## BeAl₂C₂ [R3m, rhombohedral], (01-15) face
r²SCAN results
specific surface energy: 2.15 J m⁻²

## K₂Ag₈MnAl₅F₂₈ [P4/m, tetragonal]
HSE results
calculated E_g: 3.10 eV

## BeZnSi₂As₄ [I-42m, tetragonal]
r²SCAN results
magnetization M: 0.00 μB per atom

## Ag₁₅CuCd₈Ge₈OSe₃₁ [P1, triclinic]
HSEsol results
formation energy: -0.39 eV/atom

## HfAl₄C₄ [P-3m1, trigonal]
r²SCAN results
modulus of rigidity: 142 GPa
Young's modulus: 340 GPa

## Cu₂HgSnSe₃S [Cm, monoclinic]
r2SCAN+rVV10 results
elongation of the Wulff shape: 1
degree of flatness of the equilibrium particle shape: 1.17
weighted surface energy of the Wulff shape: 0.51 J m⁻²
ΔE_f (5 nm particle): -0.240 eV/atom
Wulff crystal sphericity: 0.94

## CuPO₃ [I-4, tetragonal], (101) face
r²SCAN results
specific surface energy: 0.30 J m⁻²

## Co₅Si [P4/mmm, tetragonal]
r²SCAN results
largest atom-resolved magnetic moment: 2.03 μ_B
saturation magnetic polarisation J_s: 1.34 T
abs((N_↑ − N_↓)/(N_↑ + N_↓)) at E_F: 68 %
energy of the lowest non-ferromagnetic order relative to the ferromagnetic state: 5 meV per magnetic atom

## Cd₁₄GeTe₁₆ [P1, triclinic]
HSE results
calculated smallest valence-to-conduction band separation at the same k-point: 1.23 eV

## PbHfN₂ [P-3m1, trigonal]
vdW-DF3-opt2 results
crystal density: 10.73 g/cm3
energy above the convex hull of competing phases: 251 meV per atom

## Cs2BaSrH6 [P21/c]
r²SCAN results
calculated E_g: 2.89 eV

## BeSe [P6₃mc, hexagonal]
HSE results
calculated E_g: 3.89 eV
experiment: BeSe (F-43m): band gap 4.0 eV

## CsCa2SmCu8Si6As2 [P4/mmm]
r²SCAN results
K_0: 68 GPa

## Mn₇Si₂B₆ [I-4m2, tetragonal]
r²SCAN results
crystal density: 6.29 g/cm3
energy above the convex hull of competing phases: 36 meV per atom
cohesive energy (E_coh): 4.99 eV/atom
electronic DOS g(E_F): 0.25 per eV per atom

## Zr₃O₃N₂ [C2/c, monoclinic]
r²SCAN results
K_0: 75 GPa

## TiVO₄ [Pmma, orthorhombic]
r2SCAN+rVV10 results
formation energy: -2.99 eV/atom

## Ta3Au2C [P3m1]
r²SCAN results
magnetization M: 0.00 μB per atom

## ordered WGe₀.₂₅Si₁.₇₅ [P4mm, tetragonal]
r²SCAN results
mean atomic volume: 13.6 Å³ per atom

## NaLaCdTeO₆ [Pc, monoclinic]
HSEsol results
calculated smallest valence-to-conduction band separation at the same k-point: 4.46 eV
calculated fundamental gap including spin–orbit effects: 4.23 eV
crystal density: 6.43 g/cm3
energy above the convex hull of competing phases: 14 meV per atom

## Ti₄Mo₃Co [R-3m, rhombohedral], (01-18) face
r²SCAN results
specific surface energy: 2.32 J m⁻²

## LiZr₂N₃ [P-3m1, trigonal]
r2SCANh results
calculated E_g: 2.80 eV

## NiAuSn8 [C222]
r²SCAN results
mean atomic volume: 24.1 Å³ per atom

## MnAs2O4 [C2], neutral O vacancy
r2SCAN+U results
ΔM_tot per vacancy: 0.00 μ_B

## MgTi₄C₂N₃ [P3m1, trigonal]
r²SCAN results
crystal density: 4.55 g/cm3
energy above the convex hull of competing phases: 98 meV per atom
cohesive energy (E_coh): 6.34 eV/atom
electronic DOS g(E_F): 0.13 per eV per atom